When CHf2N3Ti2 (Cm, #8) (+0.8% biaxial strain parallel to (001)) is calculated with GGA-PBEsol, the density of states within about 0.2 eV of the Fermi level is 0.360 states/eV per atom.
We ran AM05 on L12 GePt3 and found that its density of states within about 0.2 eV of the Fermi level is 0.389 states/eV per atom and its mean Fermi velocity is 3.152 10⁵ m/s.
When FeNi2Pt (R-3m, #166) (ε_[0001] = -1%, uniaxial) is calculated with GGA-PBEsol, the density of states within about 0.2 eV of the Fermi level is 1.056 states/eV per atom, the mean Fermi velocity is 3.202 10⁵ m/s, the spin polarisation near the Fermi level is -63.37 %, the largest spin moment on one atom is 2.665 μB, the energy relative to the unstrained cell is 1.229 meV/atom and the uniaxial stress, positive in tension is -3.157 GPa.
When NbSbTe4 (P-6m2, #187) is calculated with PBE+D3(BJ), the density of states within about 0.2 eV of the Fermi level is 0.752 states/eV per atom.
When CrSnS4 (Cmmm) is calculated with GGA-PBEsol, the density of states within about 0.2 eV of the Fermi level is 0.494 states/eV per atom, the spin polarisation near the Fermi level is 67.82 % and the largest spin moment on one atom is 2.229 μB.
When ReSe4Sn (P3m1, #156) (under 0.5 GPa) is calculated with LDA, the density of states within about 0.2 eV of the Fermi level is 0.554 states/eV per atom, the spin polarisation near the Fermi level is 42.03 % and the largest spin moment on one atom is 0.705 μB.
We ran r²SCAN on ordered Nb0.5Ta0.5P (P-6m2, #187) (ε_[1-100] = -3%, uniaxial) and found that its density of states within about 0.2 eV of the Fermi level is 0.142 states/eV per atom, its energy relative to the unstrained cell is 10.71 meV/atom and its uniaxial stress, positive in tension is -7.178 GPa.
We ran PBE+D3(BJ) on HfSe4Ta (P2/m, #10) (-1.2% biaxial strain parallel to (100)) and found that its density of states within about 0.2 eV of the Fermi level is 0.346 states/eV per atom, its energy relative to the unstrained cell is 3.194 meV/atom and its mean in-plane stress, positive in tension is -1.910 GPa.
We ran GGA-PBEsol on AsMoP (Cm, #8) (ε_[100] = +1.6%, uniaxial) and found that its density of states within about 0.2 eV of the Fermi level is 0.298 states/eV per atom, its energy relative to the unstrained cell is 4.006 meV/atom and its uniaxial stress, positive in tension is 5.102 GPa.
We ran GGA-PBE on In2OTe (R-3m, #166) and found that its density of states within about 0.2 eV of the Fermi level is 0.357 states/eV per atom and its mean Fermi velocity is 4.897 10⁵ m/s.
When CoMoTi (Ima2, #46) (+2.4% biaxial strain parallel to (100)) is calculated with RPBE, the density of states within about 0.2 eV of the Fermi level is 1.088 states/eV per atom.
We ran PBE+D2 on Co8NSi (P-42m, #111) and found that its density of states within about 0.2 eV of the Fermi level is 0.991 states/eV per atom, its spin polarisation near the Fermi level is -26.82 % and its largest spin moment on one atom is 1.257 μB.
We ran r²SCAN on ordered Pd2Si0.5Ge0.5 (P-6m2, #187) and found that its density of states within about 0.2 eV of the Fermi level is 0.436 states/eV per atom.
When MnFe2Co (C2/m) (-1.2% uniaxial strain along [100]) is calculated with LDA, the density of states within about 0.2 eV of the Fermi level is 0.993 states/eV per atom, the spin polarisation near the Fermi level is 38.26 % and the largest spin moment on one atom is 2.552 μB.
When Fe3Mn2Ni (P4/mmm, #123) is calculated with GGA-PBEsol, the density of states within about 0.2 eV of the Fermi level is 1.481 states/eV per atom, the spin polarisation near the Fermi level is -2.78 % and the largest spin moment on one atom is 2.113 μB.
We ran GGA-PBE on CGeSiSn (Cm, #8) (+3% biaxial strain parallel to (001)) and found that its density of states within about 0.2 eV of the Fermi level is 0.090 states/eV per atom, its energy relative to the unstrained cell is 15.79 meV/atom and its mean in-plane stress, positive in tension is 4.360 GPa.
When titanium monosilicide (TiSi) (Cmmm, #65) (+1.6% [001] uniaxial strain, lateral dimensions fixed) is calculated with LDA (VWN), the density of states within about 0.2 eV of the Fermi level is 0.571 states/eV per atom.
We ran LDA on Ge2NaZn2 (I4/mmm, #139) (ε_[001] = -2%, uniaxial) and found that its density of states within about 0.2 eV of the Fermi level is 0.189 states/eV per atom, its energy relative to the unstrained cell is 3.366 meV/atom and its uniaxial stress, positive in tension is -2.686 GPa.
We ran PW91 on Ir3Pb2Se2 (R-3m, #166) and found that its density of states within about 0.2 eV of the Fermi level is 0.313 states/eV per atom.
When GaAl3As4 (P2/m) (+1% biaxial strain in the (100) plane) is calculated with PBE+D3, the density of states within about 0.2 eV of the Fermi level is 0.303 states/eV per atom.
When ruthenium diselenide (RuSe2) (P-3m1, #164) is calculated with LDA, the density of states within about 0.2 eV of the Fermi level is 1.174 states/eV per atom, the mean Fermi velocity is 3.074 10⁵ m/s, the energy relative to the pyrite structure is 330.5 meV/atom, the shear modulus (Hill average) is 19.64 GPa and the Young's modulus (Hill average) is 54.48 GPa.
We ran GGA-PBE on GaLaPb (P6_3/mmc, #194) (at the lattice parameters of LaCuPb) and found that its density of states within about 0.2 eV of the Fermi level is 0.346 states/eV per atom.
We ran revPBE on CdIn2Li (F-43m, #216) (remark: doubtful) and found that its density of states within about 0.2 eV of the Fermi level is 0.496 states/eV per atom and its mean Fermi velocity is 9.822 10⁵ m/s.
We ran RPBE on In6LaLi (P4/mmm, #123) (ε_[110] = +1%, uniaxial) and found that its density of states within about 0.2 eV of the Fermi level is 0.480 states/eV per atom.
When Al3Sc2Zr3 (Amm2, #38) (at the lattice parameters of Lu2Zr3Al3) is calculated with GGA-PBE, the density of states within about 0.2 eV of the Fermi level is 0.939 states/eV per atom.
When GaInMn6N2 (P4/mmm, #123) (-4.5% (001) biaxial strain, out-of-plane dimension fixed) is calculated with GGA-PBEsol, the density of states within about 0.2 eV of the Fermi level is 0.734 states/eV per atom, the spin polarisation near the Fermi level is -19.38 %, the largest spin moment on one atom is 1.621 μB, the energy relative to the unstrained cell is 96.50 meV/atom and the mean in-plane stress, positive in tension is -35.92 GPa.
When C2GeSi2 (R3m, #160) is calculated with GFN1-xTB (tight binding) (remark: doubtful: it relaxed to a cell whose proportions differ from the given one's by over 8%), the density of states within about 0.2 eV of the Fermi level is 0.253 states/eV per atom.
When Si4C3Ge (Amm2) (+1% uniaxial strain along [001]) is calculated with GGA-PBEsol, the density of states within about 0.2 eV of the Fermi level is 0.114 states/eV per atom, the energy relative to the unstrained cell is 0.660 meV/atom and the uniaxial stress, positive in tension is 2.120 GPa.
When Al3N2Sb (P3m1, #156) is calculated with LDA+SOC, the density of states within about 0.2 eV of the Fermi level is 0.202 states/eV per atom.
When AlCuIr (C2/m, #12) is calculated with GGA-PBE, the density of states within about 0.2 eV of the Fermi level is 0.528 states/eV per atom.
We ran r²SCAN on O2PrSTi (P4/mmm, #123) (remark: not the ground state) and found that its density of states within about 0.2 eV of the Fermi level is 0.781 states/eV per atom, its spin polarisation near the Fermi level is 66.05 % and its largest spin moment on one atom is 2.172 μB.
We ran GGA-PBE on Fe4LaSi4Ti (C2/m, #12) (+3% [010] uniaxial strain, lateral dimensions fixed) and found that its density of states within about 0.2 eV of the Fermi level is 0.903 states/eV per atom, its energy relative to the unstrained cell is 8.312 meV/atom and its uniaxial stress, positive in tension is 6.327 GPa.